Relaxed structures from a DFT study of these cases:
- MoOCl4 adsorbed on TiN(111), with a full layer of F in the places of the next N
- the reaction MoOCl4 → MoCl4* + O* (in which further bonds part too) on TiN(111), with a full layer of F in the places of the next N
- the reaction F* + MoOCl4 → Cl* + MoOFCl3 on TiN(111), with a full layer of F in the places of the next N

They can include metastable forms and reference structures, such as a clean host or a free molecule. Learned potentials proposed many of the starting structures, and made any amorphous part.

A slab (Cl4F12MoN36O13Ti48, net moment 1.6 μB), relaxed in r2SCAN+rVV10 with the first 48 atoms held:
114
Lattice="10.3475 0 0 -5.1737 8.9612 0 0 0 27.5" pbc="T T F"
O 1.725 0 6
O 6.898 0 6
O -0.862 1.494 6
O 4.312 1.494 6
O 1.725 2.987 6
O 6.898 2.987 6
O -0.862 4.481 6
O 4.312 4.481 6
O -3.449 5.974 6
O 1.725 5.974 6
O -0.862 7.468 6
O 4.312 7.468 6
Ti 3.449 0 6.95
Ti 8.623 0 6.95
Ti 0.862 1.494 6.95
Ti 6.036 1.494 6.95
Ti -1.725 2.987 6.95
Ti 3.449 2.987 6.95
Ti 0.862 4.481 6.95
Ti 6.036 4.481 6.95
Ti -1.725 5.974 6.95
Ti 3.449 5.974 6.95
Ti -4.312 7.468 6.95
Ti 0.862 7.468 6.95
N 0 0 8.17
N 5.174 0 8.17
N 2.587 1.494 8.17
N 7.761 1.494 8.17
N 0 2.987 8.17
N 5.174 2.987 8.17
N -2.587 4.481 8.17
N 2.587 4.481 8.17
N 0 5.974 8.17
N 5.174 5.974 8.17
N -2.587 7.468 8.17
N 2.587 7.468 8.17
Ti 1.725 0 9.389
Ti 6.898 0 9.389
Ti -0.862 1.494 9.389
Ti 4.312 1.494 9.389
Ti 1.725 2.987 9.389
Ti 6.898 2.987 9.389
Ti -0.862 4.481 9.389
Ti 4.312 4.481 9.389
Ti -3.449 5.974 9.389
Ti 1.725 5.974 9.389
Ti -0.862 7.468 9.389
Ti 4.312 7.468 9.389
N 3.451 0.009 10.612
N 8.627 0.008 10.627
N 0.865 1.503 10.629
N 6.031 1.495 10.614
N 3.447 2.987 10.612
N 8.593 2.991 10.609
N 0.862 4.466 10.617
N 6.025 4.484 10.627
N -1.734 5.977 10.625
N 3.461 5.965 10.618
N 0.881 7.439 10.594
N -4.301 7.494 10.61
Ti -0.065 2.986 11.826
Ti 5.206 6.031 11.829
Ti 0.038 8.9 11.79
Ti 0.009 0.026 11.892
Ti 2.593 1.525 11.916
Ti 7.73 1.504 11.869
Ti 5.142 2.993 11.914
Ti 2.598 4.455 11.892
Ti 7.738 4.493 11.879
Ti 0 5.95 11.855
Ti -2.58 7.504 11.861
Ti 2.614 7.457 11.852
N 4.349 1.427 12.918
N 1.739 5.941 13.04
N 1.751 0.047 13.121
N 6.872 0.024 13.086
N -0.837 1.512 13.123
N 1.693 2.985 13.066
N 6.844 2.981 13.11
N -0.879 4.473 13.065
N 4.327 4.509 13.068
N 6.872 5.968 13.121
N -0.855 7.486 13.07
N 4.325 7.471 13.07
Ti 3.527 0.059 14.146
Ti 0.859 4.451 14.127
Ti 3.46 5.957 14.126
Ti 0.907 7.411 14.132
Ti 5.899 1.491 14.185
Ti 8.565 3.004 14.16
Ti -1.714 5.994 14.154
Ti -4.305 7.52 14.167
Ti 3.433 8.957 14.154
Ti 0.941 1.574 14.262
Ti 5.935 4.427 14.257
F 7.706 1.475 15.346
F 4.06 1.69 15.278
F 10.298 0.008 15.389
F -0.136 3.094 15.367
F -2.549 4.533 15.363
F 2.553 4.491 15.365
F 0.019 5.956 15.371
F 5.135 6.103 15.355
F 2.603 7.444 15.379
F -2.555 7.523 15.373
F 0.136 8.742 15.397
O 5.31 3.604 15.936
F 1.879 1.913 15.998
Ti 3.549 3.104 16.556
Mo 5.639 3.74 17.918
Cl 3.371 4.845 18.125
Cl 6.664 5.8 18.134
Cl 7.581 2.531 18.207
Cl 4.234 1.681 18.276

A slab (Cl4F12MoN36O13Ti48, net moment 0.6 μB), relaxed in r2SCAN+rVV10 with the first 48 atoms held:
114
Lattice="10.3475 0 0 -5.1737 8.9612 0 0 0 27.5" pbc="T T F"
O 1.725 0 6
O 6.898 0 6
O -0.862 1.494 6
O 4.312 1.494 6
O 1.725 2.987 6
O 6.898 2.987 6
O -0.862 4.481 6
O 4.312 4.481 6
O -3.449 5.974 6
O 1.725 5.974 6
O -0.862 7.468 6
O 4.312 7.468 6
Ti 3.449 0 6.95
Ti 8.623 0 6.95
Ti 0.862 1.494 6.95
Ti 6.036 1.494 6.95
Ti -1.725 2.987 6.95
Ti 3.449 2.987 6.95
Ti 0.862 4.481 6.95
Ti 6.036 4.481 6.95
Ti -1.725 5.974 6.95
Ti 3.449 5.974 6.95
Ti -4.312 7.468 6.95
Ti 0.862 7.468 6.95
N 0 0 8.17
N 5.174 0 8.17
N 2.587 1.494 8.17
N 7.761 1.494 8.17
N 0 2.987 8.17
N 5.174 2.987 8.17
N -2.587 4.481 8.17
N 2.587 4.481 8.17
N 0 5.974 8.17
N 5.174 5.974 8.17
N -2.587 7.468 8.17
N 2.587 7.468 8.17
Ti 1.725 0 9.389
Ti 6.898 0 9.389
Ti -0.862 1.494 9.389
Ti 4.312 1.494 9.389
Ti 1.725 2.987 9.389
Ti 6.898 2.987 9.389
Ti -0.862 4.481 9.389
Ti 4.312 4.481 9.389
Ti -3.449 5.974 9.389
Ti 1.725 5.974 9.389
Ti -0.862 7.468 9.389
Ti 4.312 7.468 9.389
N 3.454 0.005 10.617
N 8.62 0.008 10.619
N 0.867 1.505 10.615
N 6.025 1.496 10.628
N 3.458 2.987 10.612
N 8.591 2.991 10.609
N 0.868 4.471 10.615
N 6.028 4.478 10.635
N -1.733 5.966 10.625
N 3.459 5.966 10.613
N 0.873 7.441 10.599
N -4.299 7.491 10.604
Ti -0.061 2.992 11.814
Ti 5.207 6.023 11.821
Ti 2.606 7.458 11.844
Ti 0.027 8.904 11.816
Ti 0 0.029 11.864
Ti 2.612 1.52 11.898
Ti 7.743 1.499 11.868
Ti 5.14 2.99 11.938
Ti 2.617 4.453 11.891
Ti 7.735 4.477 11.899
Ti -0.006 5.946 11.859
Ti -2.57 7.483 11.858
N 4.323 1.457 13.038
N 1.702 2.983 13.025
N 1.749 5.935 13.047
N 4.318 7.472 13.045
N 1.753 0.038 13.063
N -0.862 1.507 13.077
N -0.863 4.466 13.077
N 4.334 4.506 13.066
N 6.875 5.963 13.123
N -0.869 7.477 13.068
N 1.704 8.955 13.083
N 6.851 2.996 13.164
Ti 0.901 1.55 14.146
Ti 0.896 4.42 14.134
Ti 3.48 5.952 14.129
Ti 0.866 7.387 14.124
Ti -4.307 7.54 14.126
Ti 3.445 8.951 14.144
Ti 3.472 0.054 14.169
Ti 5.958 1.456 14.168
Ti -1.721 2.984 14.173
Ti -1.708 5.977 14.158
Ti 5.922 4.519 14.271
F 2.656 4.418 15.294
F -0.011 0.052 15.37
F 7.749 1.462 15.367
F 0.008 2.986 15.401
F -2.548 4.51 15.411
F 0.026 5.914 15.381
F 5.106 6.313 15.383
F 2.577 7.441 15.36
F -2.594 7.483 15.379
F 0.008 8.643 15.388
F 2.452 1.458 15.499
F 4.84 1.887 15.72
O 5.164 4.155 16.211
Ti 3.593 3.086 16.671
Mo 5.732 3.67 17.94
Cl 1.957 3.928 17.985
Cl 7.616 2.446 18.239
Cl 4.393 1.854 18.606
Cl 5.461 5.364 19.362

A slab (Cl4F12MoN36O13Ti48, net moment 1.7 μB), relaxed in r2SCAN+rVV10 with the first 48 atoms held:
114
Lattice="10.3475 0 0 -5.1737 8.9612 0 0 0 27.5" pbc="T T F"
O 1.725 0 6
O 6.898 0 6
O -0.862 1.494 6
O 4.312 1.494 6
O 1.725 2.987 6
O 6.898 2.987 6
O -0.862 4.481 6
O 4.312 4.481 6
O -3.449 5.974 6
O 1.725 5.974 6
O -0.862 7.468 6
O 4.312 7.468 6
Ti 3.449 0 6.95
Ti 8.623 0 6.95
Ti 0.862 1.494 6.95
Ti 6.036 1.494 6.95
Ti -1.725 2.987 6.95
Ti 3.449 2.987 6.95
Ti 0.862 4.481 6.95
Ti 6.036 4.481 6.95
Ti -1.725 5.974 6.95
Ti 3.449 5.974 6.95
Ti -4.312 7.468 6.95
Ti 0.862 7.468 6.95
N 0 0 8.17
N 5.174 0 8.17
N 2.587 1.494 8.17
N 7.761 1.494 8.17
N 0 2.987 8.17
N 5.174 2.987 8.17
N -2.587 4.481 8.17
N 2.587 4.481 8.17
N 0 5.974 8.17
N 5.174 5.974 8.17
N -2.587 7.468 8.17
N 2.587 7.468 8.17
Ti 1.725 0 9.389
Ti 6.898 0 9.389
Ti -0.862 1.494 9.389
Ti 4.312 1.494 9.389
Ti 1.725 2.987 9.389
Ti 6.898 2.987 9.389
Ti -0.862 4.481 9.389
Ti 4.312 4.481 9.389
Ti -3.449 5.974 9.389
Ti 1.725 5.974 9.389
Ti -0.862 7.468 9.389
Ti 4.312 7.468 9.389
N 3.455 0.009 10.62
N 8.62 0.001 10.621
N 0.864 1.495 10.621
N 6.033 1.491 10.624
N 3.447 2.986 10.608
N 8.593 2.987 10.607
N 0.862 4.478 10.621
N 6.032 4.482 10.623
N -1.727 5.973 10.621
N 3.455 5.965 10.618
N 0.878 7.446 10.608
N -4.295 7.49 10.609
Ti -0.057 2.988 11.809
Ti 5.202 6.029 11.819
Ti 0.03 8.904 11.825
Ti 10.337 0.007 11.884
Ti 2.605 1.527 11.891
Ti 7.75 1.485 11.883
Ti 5.13 2.986 11.892
Ti 2.605 4.445 11.889
Ti 7.748 4.49 11.884
Ti -0.01 5.97 11.882
Ti -2.56 7.485 11.862
Ti 2.615 7.452 11.861
N 4.321 1.472 13.032
N 1.703 2.985 13.026
N 4.321 4.502 13.026
N 1.731 0.007 13.099
N 6.883 0.013 13.102
N -0.854 1.493 13.073
N 6.901 2.987 13.093
N -0.857 4.475 13.075
N 1.731 5.966 13.096
N 6.885 5.961 13.101
N 4.309 7.449 13.073
N -0.867 7.484 13.073
Ti 3.49 0.056 14.148
Ti 0.89 1.559 14.142
Ti 0.889 4.412 14.14
Ti 3.49 5.913 14.142
Ti 5.922 1.585 14.202
Ti -1.682 2.978 14.17
Ti 5.922 4.397 14.195
Ti -1.714 5.985 14.161
Ti 6.019 7.449 14.166
Ti 0.844 7.481 14.164
Ti 3.456 8.948 14.161
F 7.764 1.488 15.344
F -2.579 4.475 15.331
F 0.017 0.016 15.381
F 5.177 -0.001 15.413
F 2.579 1.529 15.401
F 0.041 2.988 15.444
O 5.165 2.999 15.425
F 2.588 4.43 15.382
F 0.022 5.956 15.383
F 5.162 5.971 15.416
F 2.587 7.439 15.369
F -2.585 7.492 15.373
Ti 3.694 2.993 16.559
F 6.786 1.842 17.942
Cl 3.812 1.223 18.026
Cl 3.518 4.683 18.109
Cl 6.908 4.879 18.255
Mo 5.482 3.095 18.438
Cl 4.968 3.047 20.638

A slab (ClF11N36O12Ti48), relaxed in r2SCAN+rVV10 with the first 48 atoms held:
108
Lattice="10.3475 0 0 -5.1737 8.9612 0 0 0 27.5" pbc="T T F"
O 1.725 0 6
O 6.898 0 6
O -0.862 1.494 6
O 4.312 1.494 6
O 1.725 2.987 6
O 6.898 2.987 6
O -0.862 4.481 6
O 4.312 4.481 6
O -3.449 5.974 6
O 1.725 5.974 6
O -0.862 7.468 6
O 4.312 7.468 6
Ti 3.449 0 6.95
Ti 8.623 0 6.95
Ti 0.862 1.494 6.95
Ti 6.036 1.494 6.95
Ti -1.725 2.987 6.95
Ti 3.449 2.987 6.95
Ti 0.862 4.481 6.95
Ti 6.036 4.481 6.95
Ti -1.725 5.974 6.95
Ti 3.449 5.974 6.95
Ti -4.312 7.468 6.95
Ti 0.862 7.468 6.95
N 0 0 8.17
N 5.174 0 8.17
N 2.587 1.494 8.17
N 7.761 1.494 8.17
N 0 2.987 8.17
N 5.174 2.987 8.17
N -2.587 4.481 8.17
N 2.587 4.481 8.17
N 0 5.974 8.17
N 5.174 5.974 8.17
N -2.587 7.468 8.17
N 2.587 7.468 8.17
Ti 1.725 0 9.389
Ti 6.898 0 9.389
Ti -0.862 1.494 9.389
Ti 4.312 1.494 9.389
Ti 1.725 2.987 9.389
Ti 6.898 2.987 9.389
Ti -0.862 4.481 9.389
Ti 4.312 4.481 9.389
Ti -3.449 5.974 9.389
Ti 1.725 5.974 9.389
Ti -0.862 7.468 9.389
Ti 4.312 7.468 9.389
N 3.457 0.011 10.619
N 0.864 1.499 10.622
N 6.036 1.493 10.622
N 3.448 2.987 10.606
N 8.592 2.987 10.611
N 0.863 4.476 10.622
N 6.035 4.481 10.622
N -1.728 5.975 10.62
N 3.456 5.963 10.618
N 0.876 7.445 10.61
N -4.298 7.49 10.611
N 3.446 8.959 10.62
Ti -0.057 2.987 11.818
Ti 5.209 6.021 11.824
Ti 0.036 8.913 11.828
Ti 10.336 0.014 11.873
Ti 2.606 1.526 11.893
Ti 7.755 1.483 11.881
Ti 5.134 2.987 11.885
Ti 2.607 4.447 11.893
Ti -2.594 4.494 11.882
Ti -0.011 5.965 11.873
Ti 2.615 7.445 11.852
Ti -2.56 7.489 11.852
N 4.313 1.491 13.021
N 1.706 2.986 13.045
N 4.314 4.481 13.016
N 1.744 0.019 13.106
N 9.482 1.495 13.067
N 6.882 2.988 13.117
N -0.867 4.476 13.072
N 1.746 5.956 13.106
N 6.895 5.977 13.086
N 4.314 7.446 13.083
N -0.86 7.486 13.078
N 1.722 8.956 13.086
Ti 0.857 1.556 14.134
Ti 0.861 4.419 14.133
Ti 3.527 0.073 14.165
Ti 5.922 1.524 14.198
Ti -1.701 2.98 14.169
Ti 5.919 4.451 14.198
Ti 3.529 5.887 14.168
Ti -1.726 5.986 14.155
Ti 0.861 7.48 14.158
Ti 6.039 7.453 14.157
Ti 3.448 8.95 14.155
F 0.018 0.023 15.385
F 2.577 1.547 15.415
F 7.743 1.486 15.376
F 0.012 2.99 15.45
F 2.573 4.426 15.42
F 7.745 4.486 15.369
F 0.019 5.952 15.386
F 2.602 7.429 15.376
F -2.573 7.505 15.383
F 5.218 6.065 15.471
F 0.044 8.875 15.47
Ti 4.016 2.987 15.684
Cl 5.203 2.999 17.51

A slab (ClF11N36O12Ti48, net moment 1.1 μB), relaxed in r2SCAN+rVV10 with the first 48 atoms held:
108
Lattice="10.3475 0 0 -5.1737 8.9612 0 0 0 27.5" pbc="T T F"
O 1.725 0 6
O 6.898 0 6
O -0.862 1.494 6
O 4.312 1.494 6
O 1.725 2.987 6
O 6.898 2.987 6
O -0.862 4.481 6
O 4.312 4.481 6
O -3.449 5.974 6
O 1.725 5.974 6
O -0.862 7.468 6
O 4.312 7.468 6
Ti 3.449 0 6.95
Ti 8.623 0 6.95
Ti 0.862 1.494 6.95
Ti 6.036 1.494 6.95
Ti -1.725 2.987 6.95
Ti 3.449 2.987 6.95
Ti 0.862 4.481 6.95
Ti 6.036 4.481 6.95
Ti -1.725 5.974 6.95
Ti 3.449 5.974 6.95
Ti -4.312 7.468 6.95
Ti 0.862 7.468 6.95
N 0 0 8.17
N 5.174 0 8.17
N 2.587 1.494 8.17
N 7.761 1.494 8.17
N 0 2.987 8.17
N 5.174 2.987 8.17
N -2.587 4.481 8.17
N 2.587 4.481 8.17
N 0 5.974 8.17
N 5.174 5.974 8.17
N -2.587 7.468 8.17
N 2.587 7.468 8.17
Ti 1.725 0 9.389
Ti 6.898 0 9.389
Ti -0.862 1.494 9.389
Ti 4.312 1.494 9.389
Ti 1.725 2.987 9.389
Ti 6.898 2.987 9.389
Ti -0.862 4.481 9.389
Ti 4.312 4.481 9.389
Ti -3.449 5.974 9.389
Ti 1.725 5.974 9.389
Ti -0.862 7.468 9.389
Ti 4.312 7.468 9.389
N 3.455 0.009 10.619
N 8.621 -0.001 10.619
N 0.864 1.496 10.622
N 6.033 1.493 10.623
N 3.446 2.987 10.608
N 8.594 2.987 10.61
N 0.863 4.478 10.622
N 6.033 4.48 10.622
N -1.726 5.973 10.619
N 3.455 5.965 10.619
N 0.876 7.447 10.608
N -4.298 7.489 10.609
Ti -0.053 2.987 11.814
Ti 5.207 6.018 11.827
Ti 0.035 8.914 11.831
Ti 10.341 0.01 11.877
Ti 2.608 1.525 11.894
Ti 7.756 1.485 11.88
Ti 5.128 2.988 11.888
Ti 2.609 4.448 11.895
Ti 7.753 4.491 11.881
Ti -0.006 5.968 11.876
Ti -2.565 7.482 11.856
Ti 2.609 7.453 11.856
N 4.314 1.483 13.042
N 1.707 2.986 13.046
N 4.314 4.487 13.04
N 1.735 0.016 13.101
N 6.893 0.004 13.086
N -0.861 1.495 13.069
N 6.888 2.987 13.103
N -0.864 4.476 13.074
N 1.737 5.959 13.1
N 6.893 5.968 13.084
N -0.858 7.473 13.068
N 4.316 7.46 13.073
Ti 3.503 0.036 14.14
Ti 0.863 1.556 14.135
Ti 0.866 4.418 14.135
Ti 3.505 5.928 14.141
Ti 5.94 1.534 14.181
Ti -1.698 2.979 14.172
Ti 5.938 4.44 14.181
Ti -1.729 5.983 14.158
Ti 6.037 7.45 14.158
Ti 0.857 7.482 14.159
Ti 3.444 8.954 14.158
F 0.018 0.017 15.385
F 2.603 1.533 15.421
F 7.75 1.489 15.384
F 2.6 4.439 15.424
F 7.752 4.484 15.376
F 0.019 5.956 15.387
F 5.189 6.01 15.45
F 2.593 7.437 15.386
F -2.581 7.498 15.393
F 0.015 8.928 15.448
F 0.021 2.99 15.452
Ti 3.989 2.987 15.806
Cl 5.153 2.981 17.661

A slab (ClF11N36O12Ti48), relaxed in r2SCAN+rVV10 with the first 48 atoms held:
108
Lattice="10.3475 0 0 -5.1737 8.9612 0 0 0 27.5" pbc="T T F"
O 1.725 0 6
O 6.898 0 6
O -0.862 1.494 6
O 4.312 1.494 6
O 1.725 2.987 6
O 6.898 2.987 6
O -0.862 4.481 6
O 4.312 4.481 6
O -3.449 5.974 6
O 1.725 5.974 6
O -0.862 7.468 6
O 4.312 7.468 6
Ti 3.449 0 6.95
Ti 8.623 0 6.95
Ti 0.862 1.494 6.95
Ti 6.036 1.494 6.95
Ti -1.725 2.987 6.95
Ti 3.449 2.987 6.95
Ti 0.862 4.481 6.95
Ti 6.036 4.481 6.95
Ti -1.725 5.974 6.95
Ti 3.449 5.974 6.95
Ti -4.312 7.468 6.95
Ti 0.862 7.468 6.95
N 0 0 8.17
N 5.174 0 8.17
N 2.587 1.494 8.17
N 7.761 1.494 8.17
N 0 2.987 8.17
N 5.174 2.987 8.17
N -2.587 4.481 8.17
N 2.587 4.481 8.17
N 0 5.974 8.17
N 5.174 5.974 8.17
N -2.587 7.468 8.17
N 2.587 7.468 8.17
Ti 1.725 0 9.389
Ti 6.898 0 9.389
Ti -0.862 1.494 9.389
Ti 4.312 1.494 9.389
Ti 1.725 2.987 9.389
Ti 6.898 2.987 9.389
Ti -0.862 4.481 9.389
Ti 4.312 4.481 9.389
Ti -3.449 5.974 9.389
Ti 1.725 5.974 9.389
Ti -0.862 7.468 9.389
Ti 4.312 7.468 9.389
N 3.454 0.009 10.615
N 8.622 0.002 10.621
N 0.865 1.494 10.622
N 6.038 1.49 10.625
N 3.445 2.987 10.625
N 8.612 2.987 10.615
N 0.865 4.481 10.621
N 6.038 4.483 10.626
N -1.726 5.972 10.621
N 3.454 5.965 10.615
N 0.862 7.47 10.623
N 6.036 7.465 10.62
Ti -0.019 2.991 11.833
Ti 5.172 2.986 11.836
Ti -2.576 7.484 11.835
Ti 2.6 7.454 11.835
Ti 5.169 0.001 11.883
Ti 2.589 1.49 11.882
Ti 7.764 1.498 11.882
Ti -2.583 4.477 11.884
Ti 2.59 4.485 11.884
Ti -0.001 5.973 11.877
Ti 5.169 5.977 11.882
Ti 5.174 8.96 11.877
N 1.729 0.002 13.071
N 6.892 0.012 13.104
N 4.307 1.488 13.074
N 9.479 1.494 13.064
N 1.74 2.987 13.104
N 6.905 2.986 13.085
N -0.87 4.478 13.059
N 4.308 4.484 13.08
N 1.729 5.969 13.07
N 6.892 5.962 13.105
N -0.863 7.472 13.065
N 4.312 7.46 13.059
Ti 0.835 1.488 14.158
Ti 5.988 1.561 14.222
Ti -1.691 2.987 14.166
Ti 3.533 2.98 14.222
Ti 5.993 4.411 14.221
Ti 0.827 4.481 14.158
Ti -1.702 5.985 14.157
Ti 3.441 5.999 14.165
Ti 0.865 7.442 14.157
Ti -4.315 7.489 14.157
Ti -1.734 8.939 14.166
Ti 3.47 8.935 14.158
F 0.002 0.003 15.433
F 2.542 1.472 15.39
F 7.801 1.466 15.381
F 0.013 2.986 15.43
F -2.546 4.507 15.389
F 2.542 4.502 15.38
F 0.003 5.976 15.432
F 5.179 6.023 15.396
F -2.593 7.458 15.413
F 2.58 7.476 15.421
F 0.004 8.911 15.394
Cl 5.176 2.989 16.071
